Computed values

| Crystal | Symmetry | Case | Functional | Remark | Result |
|---|---|---|---|---|---|
| ordered Hf0.5Zr0.5O2 | Pc | carbon-fluorine pair (C_O–F_O), polar orthorhombic phase, Hf and Zr in alternate (001) planes, charge -2, spin 1/2, on the O site with 1 Hf and 2 Zr at a mean 2.11 Å and the O site with 2 Hf and 2 Zr at a mean 2.19 Å, about C1 symmetry, nucleus: Zr with 6 O at 2.11 to 2.43 Å and 1 F at 2.14 Å, with the most spin | r2SCAN on HSE06 geometries | hardly checked against measurements for such a metal; the orbital term is left out, and may be large; the isotropic part lacks core polarization; in a test radical the isotropic part was over 25% off the all-electron value | ⁹¹Zr dipolar hyperfine term T (A∥ = a_iso + 2T) -10.2 MHz |
| reaction Cu(P(CH3)3)(Cp)* → Cu(P(CH3)3)* + (Cp)* on Al-terminated θ-CuAl2(001) precovered with 15.9 Al per nm² | - | cell cross-section 1.83 nm^2 | harmonic transition-state theory on RPBE//rev-vdW-DF2 | an adsorbed state may be short-lived; the saddle has no imaginary mode on a rigid slab; the saddle is mainly another motion than the bond's breaking; may be too fast, as any rise to the separated fragments isn't counted | log10(k1/s⁻¹), forward step, T = 200 °C 10.9; log10(k1/s⁻¹), forward step, T = 300 °C 11.2; log10(k1/s⁻¹), forward step, T = 400 °C 11.4 |
| interstitial O in amorphous In-Ga-Zn oxide (In:Ga:Zn = 3:1:2) | - | at a site where it rests at charge 0 as a peroxide ion, with O bonded to Zn at 1.93 Å, In at 2.44 Å, and O bonded to In at 2.27 Å, In at 2.31 Å, In at 2.32 Å, Fermi level at the conduction band minimum, against ½O2 | DD-PBE0 | a learned potential made the glass; not checked against measurements, and a related check on crystals missed; one site in one model | defect formation energy, q = 0 1.15 eV |
| an N dangling bond (backed by two Al and one Ga) with added F near the interface of Si3N4 on the polar faces of Al0.25Ga0.75N | - | 1.0 Å into the Al0.25Ga0.75N from interface 2, the N face, (000-1), of Al0.25Ga0.75N against Si3N4 | HSE06 | one site in one model; a lower structure may be missing; the passivant doesn't stay bonded at the defect; the defect moves or rebonds away from this site; a nearby site is lower; a lower state of another sort isn't counted; its depth differs with its charge; this method missed its lab check | Et − Ev (0/-1), Al0.25Ga0.75N 1.40 eV |